Calculated properties

Compound  Space group  Method  Remark  Result
CuPtSr3  P21/m  r2SCAN  -  shear modulus 14.0 GPa; Young's modulus 35.6 GPa; Poisson ratio 0.27; density 5.28 g/cm³; hydrostatic bulk modulus 25.6 GPa; universal anisotropy index 1.2
SSe3SnZr  Pmn21  r2SCAN+rVV10  -  formation energy -0.99 eV/atom
AgCr4CuSe8  F-43m  r2SCAN  metallic, and in good metals electrons carry most of the heat  bulk over shear modulus 3.41; longitudinal sound speed 4.27 km/s; transverse sound speed 1.96 km/s; mean sound speed 2.21 km/s; Debye temperature 239 K; minimum lattice thermal conductivity 0.60 W/(m K)
Bi2Hf6Ir  P-62m  r2SCAN  -  absorption of a small sphere in water (400 to 700 nm) 13 μm²/μm³; absorption of a small sphere in water (700 to 1350 nm) 4.5 μm²/μm³
SeY2  P-3m1  r2SCAN+rVV10  -  states at the Fermi level per eV per atom of its element (Y 4d) 0.70; states at the Fermi level per eV per atom of its element (Se 4p) 0.067
Mg30NiO32V  P4/mmm  HSE06  -  sizes of the largest moments within atomic spheres (V) 2.23 μB; sizes of the largest moments within atomic spheres (Ni) 1.71 μB
CCaInLa2  P4/mmm  r2SCAN  -  wavelength (dip in reflectance) 410 nm; reflectance (dip in reflectance) 40 %
Mg2N6TaZr3  C2/m  r2SCAN  -  plasma frequency 4.93 eV; rms Fermi velocity 6.12 ×10⁵ m/s; resistivity times mean free path 13.0 ×10⁻¹⁶ Ω m²; lowest plasma frequency 4.53 eV; highest plasma frequency 5.49 eV; resistivity times mean free path along best axis 10.5 ×10⁻¹⁶ Ω m²